Simulation summary

formula & symmetry & theory & magnetic moment per atom [μ_B/atom] \\
\hline
CsSbF6 & R-3, rhombohedral & optB86b-vdW & 0.0 \\
HfZrIr2 & Amm2 & r²SCAN & 0.0 \\